DFT results

| Formula | Symmetry | Case | Method | Formation energy before geometry optimization [eV] | Change in total magnetic moment [μB] |
|---|---|---|---|---|---|
| ordered TiGe₁.₅Si₀.₅ | C222₁ | neutral V(Si), silicon-rich environment | r2SCAN | 1.94 | 0.0 |
| orthorhombic Ca₃AsN | - | neutral V(Ca), lattice site 8d, (x, y, z) = (0.22, 0.02, 0.72), μ_Ca at the Ca-rich limit | r2SCAN | 5.08 | 0.0 |
| Zr₂AlC MAX phase | - | neutral V(Al), aluminum-rich environment | r2SCAN | 2.64 | 0.0 |
| La₃Pd₄Ge₄ | Immm | neutral V(Pd), 4i, frac. coords. 0 0 0.25, μ_Pd at the Pd-rich limit | r2SCAN | 1.78 | 0.0 |